First-principles data

With r2SCAN ΔSCF, we obtain for the hydrogen–lithium complex (Hᵢ–Li_Zn) in ZnSe (charge 0, atom: Li with 3 Se at 2.39 to 2.40 Å, part of the defect) (remark: such values missed their lab check, which had only other elements) a Li 1s core-level shift with respect to Li_Zn in the -1 charge state of 0.98 eV, a Li 1s initial-state CLS vs. Li_Zn (q = -1) of 0.95 eV and a final-state component of the Li 1s CLS (vs. Li_Zn with q = -1) of 0.03 eV.